Simulation summary

MoAgSi2 (space group Pmmn, no. 59) by DFT-r2SCAN => total magnetic moment per atom 0.00 Bohr magnetons per atom
CrTh2N3 (space group Immm) by DFT-PBEsol => total magnetic moment per atom 0.00 Bohr magnetons per atom
MnNiCu2Al2 (space group P4/mmm, no. 123) by DFT-r2SCAN => total magnetic moment per atom 0.00 Bohr magnetons per atom
AcBiOTeS (space group P4/nmm, no. 129) by vdW-DF3-opt2 => total magnetic moment per atom 0.00 Bohr magnetons per atom
Ca3NbO5 (space group P21/c, no. 14) by DFT-r2SCAN => total magnetic moment per atom 0.11 Bohr magnetons per atom
CaZr5C3 (space group P21/m, no. 11) by DFT-r2SCAN (remark: the magnetic order is undecided) => total magnetic moment per atom 0.00 Bohr magnetons per atom
BiRuTaO7 (space group P21/c, no. 14) by r2SCAN+rVV10 => total magnetic moment per atom 0.00 Bohr magnetons per atom
Cu3FeRh4O9 (space group P-6m2, no. 187) by r2SCAN+U+rVV10 (remark: the magnetic order is undecided) => total magnetic moment per atom 0.00 Bohr magnetons per atom
BaFe2TeO6 (space group Cmc21, no. 36) by DFT-r2SCAN => total magnetic moment per atom 0.00 Bohr magnetons per atom
LiAgFe2Te4 (space group I-4, no. 82) by r2SCAN+rVV10 => total magnetic moment per atom 0.00 Bohr magnetons per atom
Y4TiSb5 (space group Pmmn) by r2SCAN+rVV10 => total magnetic moment per atom 0.00 Bohr magnetons per atom
B3O3N (space group P63/mmc, no. 194) by DFT-r2SCAN => total magnetic moment per atom 0.00 Bohr magnetons per atom
Hg2Mn3O8 (space group C2/m, no. 12) by r2SCAN+U => total magnetic moment per atom 0.00 Bohr magnetons per atom
NbV7O8 (space group C2/m) by r2SCAN+U => total magnetic moment per atom 0.00 Bohr magnetons per atom
MnAl2Si (space group P42/mnm, no. 136) by DFT-r2SCAN => total magnetic moment per atom 0.00 Bohr magnetons per atom
AlNbIrTe5 (space group P-1, no. 2) by r2SCAN+rVV10 => total magnetic moment per atom 0.00 Bohr magnetons per atom
WGaSi (space group Cmce, no. 64) by DFT-r2SCAN => total magnetic moment per atom 0.00 Bohr magnetons per atom
Zn3GeO5 (space group P21, no. 4) by DFT-r2SCAN => total magnetic moment per atom 0.00 Bohr magnetons per atom
YInTiO5 (space group C2/m, no. 12) by DFT-r2SCAN => total magnetic moment per atom 0.00 Bohr magnetons per atom
AlBSF4 (space group Fmm2, no. 42) by r2SCAN+rVV10 => total magnetic moment per atom 0.00 Bohr magnetons per atom
CuAl2PN4 (space group I-42m, no. 121) by DFT-r2SCAN => total magnetic moment per atom 0.00 Bohr magnetons per atom
TbCrO3 (space group Pnma, no. 62) by DFT-r2SCAN (remark: 4f moments left out) => total magnetic moment per atom 0.00 Bohr magnetons per atom
V2SiO6 (space group P21/c, no. 14) by r2SCAN+U => total magnetic moment per atom 0.11 Bohr magnetons per atom
Mn2W2O9 (space group C2/c, no. 15) by DFT-r2SCAN => total magnetic moment per atom 0.00 Bohr magnetons per atom